Simulation summary

[DFT-HSE06] gamma-magnesium hydride: formation energy = -0.22 eV per atom; vs experimental value: MgH2 (rutile, P42/mnm): formation enthalpy = -75.3 kJ/mol, or -0.26 eV/atom
[r2SCAN+rVV10] Sc(OH)2Br (No. 54): formation energy = -2.04 eV per atom
[DFT-r2SCAN] PdBi (No. 141): formation energy = -0.23 eV per atom
[DFT-r2SCAN] Ta3GeC (No. 63): formation energy = -0.57 eV per atom
[vdW-DF-cx] TlRhSnBr6 (No. 143): formation energy = -0.61 eV per atom
[DFT-PBEsol] Ca2Pd4GaGe (No. 31): formation energy = -0.77 eV per atom
[DFT-r2SCAN] Lu6MgNi2 (No. 71): formation energy = -0.22 eV per atom
[DFT-PBE] LaSc6S8 (No. 148): formation energy = -1.73 eV per atom
[DFT-r2SCAN] La2Ni14Si3 (No. 155): formation energy = -0.39 eV per atom
[DFT-r2SCAN] Li2GdPb6 (No. 216): formation energy = -0.18 eV per atom
[r2SCAN+D4] PF3 (trifluorophosphine) (No. 62): formation energy = -2.49 eV per atom
[DFT-PBE] MgBe2Cl6 (No. 118): formation energy = -1.58 eV per atom